crystal	space group	functional	calculated VBM–CBM gap [eV]
CrHf2Pd	Fm-3m	hybrid DFT (HSE06)	0.0
Cs2AgCuTe2	P-6m2	mBEEF	0.7